Calculated properties

## B1 magnesia, Cr atom occupying a Mg lattice site, charge state +1, 3 unpaired electrons, free-carrier scattering neglected, defect concentration 1 × 10²⁰ cm⁻³
PBEsol (partly with r²SCAN force constants) + T-matrix and Boltzmann transport results
remark: the same calculation in r2SCAN missed its lab check on dopants that give free carriers; leaves out scattering by the defect's spin or reorientation
average defect scattering rate of 2 THz phonons from mass contrast alone: 0.15 ns⁻¹
average defect scattering rate of 3 THz phonons from mass contrast alone: 0.99 ns⁻¹
average defect scattering rate of 4 THz phonons from mass contrast alone: 4.9 ns⁻¹
average defect scattering rate of 6 THz phonons from mass contrast alone: 95 ns⁻¹
average defect scattering rate of 8 THz phonons from mass contrast alone: 37 ns⁻¹
average defect scattering rate of 12 THz phonons from mass contrast alone: 16 ns⁻¹

## Si–Ge bond cleavage in SiH₃-GeH₃ (a cluster model of SiGe) by OH⁻ in aqueous solution, plus 3 explicit H2O, etchant conc. 1 M, proceeding associatively
PBE0-D3(BJ)/SMD//B3LYP-D4 results
remark: this method missed its lab check; the change with temperature is unreliable; ωB97M-V's barriers for Ge and SiGe are far above those from measured etch rates
decadic logarithm of the Eyring–Polanyi rate per bond in s⁻¹ at 80 °C with etchant at 1 mol dm⁻³: 3.1

## initially bare AlN(10-10), after replacing 4.3 N per nm² by 3 F each, reaction N(surface) + 3/2 F2(g) → 3 F(surface) + 1/2 N2(g), 0.93 nm² cell
r²SCAN+rVV10 results
remark: not checked against measurements; a rebuilt layer, which a real surface needn't reach
average ΔE of reaction over the coverage range from zero to the present coverage: -13.17 eV

## Si(111):H with a single H on every topmost Si atom, O atom (in C5H3F6O2; bonded to C, and to Si of the surface; accepting an H bond from O) of reacted hexafluoroacetylacetone (enol) (turned into C5H3F6O2 (with H from the slab, on Si)), θ = 0.87 nm⁻²
r²SCAN ΔSCF on r²SCAN+rVV10 geometries results
remark: its lab check passed, but had no case like this; other products may be lower
O 1s XPS binding energy referred to the vacuum level of the surface before adsorption and calibrated to a single measured peak: 536.98 eV

## *CHCH₂OH → *CCH₂OH + *H over Ir(111)
r²SCAN+rVV10//rev-vdW-DF2 results
remark: not checked against measurements
ΔE_r (each adsorbed species calculated separately): -0.45 eV

## N/Rh(111) adsorption system (θ_N = 1/4 ML)
DFT-PBEsol results
remark: the added element's arrangement is assumed
ε_d − E_F of surface-layer Rh: -1.96 eV

## nickel monoaluminide (NiAl) (Pm3̄m), Mo substituting for Al at the (112) antiphase boundary, 1/2[111̄] translation across the fault plane
RPBE on r²SCAN geometries results
remark: not checked against measurements
ΔE_seg (site adjacent to the fault plane, nearest position, negative = segregation favored): -0.648 eV

## amorphous mixed oxide of indium, gallium and zinc in the atomic proportions 1:4:1, Ga atom (neighbours O at 1.82, 1.85, 1.86 and 1.89 Å; nearest metal Ga at 3.14 Å; 4.35 Å from the defect) at an O vacancy (charge +1; the missing O was bonded to 1 In and 2 Ga; nearest metals In at 1.2 Å, Ga at 2.6 Å, Ga at 3.1 Å, Ga at 3.3 Å and Zn at 3.4 Å)
HSE06 on r²SCAN geometries results
remark: not checked against measurements; a learned potential made the glass; this method's Ga and In couplings were 30 to 70% too small in two measured radicals; the isotropic part lacks core polarization; this form is never the stable one in HSE06
Ga-69 isotropic HFCC: 38.7 MHz
smallest-magnitude ⁶⁹Ga A-tensor principal value: 35.7 MHz
principal ⁶⁹Ga HFCC (middle in magnitude): 36.2 MHz
principal ⁶⁹Ga hyperfine coupling constant of largest magnitude: 44.3 MHz

## amorphous mixed oxide of indium, gallium and zinc in the atomic proportions 1:3:2, Ga atom (bonded to 4 O at 1.84 to 1.85 Å), quenched structure 7, no defects
LAK on r²SCAN geometries results
remark: such values missed their lab check; a learned potential made the glass
nuclear quadrupole coupling constant C_Q of ⁷¹Ga: 9.0 MHz

## solid Zr(C5H4SiMe3)(C7H7) (C5H4SiMe3 has SMILES C[Si](C)(C)c1cc[cH-]c1, C7H7 has SMILES C1=CC=C[CH-]C=C1), molecular crystal, sp. gr. P21/c, Z(primitive) = 4
rev-vdW-DF2 results
remark: this method missed its lab check on differences between like compounds; this functional's sublimation energies depend on the pseudopotentials
energy of sublimation in the static-lattice approximation: 119.0 kJ/mol
molar enthalpy of sublimation at T = 298 K: 113.4 kJ/mol
intermolecular cohesive energy (molecules fixed in their crystal conformation): 121.8 kJ/mol
conformational energy change from the in-crystal to the relaxed gas-phase geometry: -2.8 kJ/mol

## Ru (P63/mmc), V on Ru's site at the coherent twin boundary on (10-12)
PBEsol on r²SCAN geometries results
remark: not checked against measurements
ΔE_seg (smaller-volume site in the fault plane, negative = segregation favored): -0.391 eV

## fluorite calcium fluoride, Na interstitial
DFT-r2SCAN results
sodium Bader net charge at a total defect charge of +1: 0.88 e

## gas-phase reaction P(NMe2)2 → P(NMe2) + NMe2
PBE0-D3(BJ) results
remark: not checked against measurements
DH_298 (bond dissociation enthalpy): 267.1 kJ/mol
ΔS_rxn at 298 K and 1 bar: 165 J/(mol K)

## Ru₂CaP₂ (I4/mmm), at the r2SCAN equilibrium geometry
r²SCAN + SOC + Boltzmann transport with a constant mean free path results
remark: the same calculation in r2SCAN missed its lab check
apparent charge-carrier density from the modulus of the mean Hall constant at 295 K: 17.1 ×10²² cm⁻³
Hall mobility per nm of mean free path at 295 K: 0.196 cm²/(V s)

## H at an interstitial site in a-In₂O₃, realization no. 3 of the 180-atom cell, electron chemical potential at the CBM, atomic reference ½H₂
HISS results
remark: a learned potential made the glass; not checked against measurements; includes a lasting rearrangement of the glass
formation energy of the charge -1 defect at its most stable site as an OH group with two electrons trapped alongside: -0.61 eV

## reaction Al(C₂H₅)₂* + ScI₃* → Al(C₂H₅)₂I* + ScI₂* on the Al/Sc-terminated Al₃Sc(111) surface
harmonic transition-state theory on RPBE//rev-vdW-DF2 results
remark: an adsorbate has partly split; a lower path, on which other bonds change too, may exist
log10 k_b (s⁻¹ per site, unit coverages) at 300 °C: 7.7